Calculated properties

| compound | symmetry | case | functional | remark | E_f [eV atom⁻¹] |
|---|---|---|---|---|---|
| HfVO4 | P21 | - | GGA-PBE | doubtful: it includes the strain energy of another functional's geometry | -2.72 |
| GeBiSbTe4 | I-4m2, No. 119 | - | DFT-LDA | - | 0.02 |
| Sc5InN6 | C2/m | - | vdW-DF | doubtful: it includes the strain energy of another functional's geometry | -1.79 |
| BiSbTe4 | Pmn21, No. 31 | - | DFT-LDA | doubtful: it includes the strain energy of another functional's geometry | -0.05 |
| iron nitride (Fe3N4) | Fd-3m, No. 227 | - | RPBE | doubtful: it includes the strain energy of another functional's geometry | 0.44 |
| niobium tin selenide (NbSn3Se8) | P-6m2, No. 187 | - | rev-vdW-DF2 | doubtful: it includes the strain energy of another functional's geometry | -0.22 |
| hafnium zirconium tantalum nitride (Hf2Zr3TaN6) | P3m1, No. 156 | - | PET-OMAD-S (machine-learned potential) | - | -1.83 |
| cesium erbium bromide (Cs3ErBr6) | Fm-3m, No. 225 | - | SevenNet-l3i5 (machine-learned potential) | - | -1.94 |
| magnesium cadmium zinc oxide (MgCdZn2O4) | Pm, No. 6 | - | SCAN | doubtful: it includes the strain energy of another functional's geometry | -1.81 |
| tungsten vanadium selenide (WVSe4) | P21/c, No. 14 | ferromagnetic configuration | r2SCAN+rVV10 | doubtful: it includes the strain energy of another functional's geometry | -0.50 |
| intermetallic Ir2NiCu | I4/mmm, No. 139 | - | GGA-PBE | - | 0.16 |
| intermetallic Er5CoSn3 | P63/mcm, No. 193 | - | GGA-PBE | - | -0.61 |
| lead silicide (Pb3Si) | P63mc, No. 186 | - | revPBE | doubtful: it includes the strain energy of another functional's geometry | 0.36 |
| indium yttrium aluminum nitride (InY2AlN4) | P3m1, No. 156 | - | PET-OMat-S (machine-learned potential) | - | -1.00 |
| barium calcium zirconium oxide (BaCaZr2O6) | Pmm2, No. 25 | - | GGA-PBEsol | - | -3.31 |
| SnSb2S2Te2 | I-4m2, No. 119 | - | MACE-MPA-0 (machine-learned potential) | - | -0.07 |